Computed values

HfZn₂Se₄ (I-4) was studied in r2SCAN+rVV10, where its B0 equals 38 GPa.

Within r2SCAN, LiAsP₂S₆ (R3) is found to have a B0 of 19 GPa.